DFT results

formula, space group, system, theory, remark, isotropic hyperfine coupling constant of ¹⁷⁷Hf [MHz], ¹⁷⁷Hf anisotropic hyperfine parameter b (A∥ = a + 2b) [MHz]
monoclinic HfO2, P21/c, "Mg on Hf's site next to W on Hf's site, charge -2, spin 1, about C1 symmetry, nucleus: Hf with 7 O at 2.06 to 2.25 Å, 3.41 Å from the atom with the most spin", r2SCAN on HSE06 geometries, hardly checked against measurements for such a metal; the isotropic part lacks core polarization, 8.15, -0.23
HfSiO4, I41/amd, "Si on Hf's site next to Si on Hf's site, charge +1, spin 1/2, about C1 symmetry, nucleus: Hf with 8 O at 2.07 to 2.30 Å, 4.23 Å from the atom with the most spin", DD-PBE0 on HSE06 geometries, the isotropic part lacks core polarization, -1.24, 0.12